EAM (force field) run on Fe7Co5Ni2 (space group P2/m, No. 10) finished: lowest optical phonon at the zone centre (negative if imaginary) = 79.95 cm⁻¹
GFN1-xTB (tight binding) run on ZrWS2Se2, sheet finished: density of states within about 0.2 eV of the Fermi level = 0.962 states/eV per atom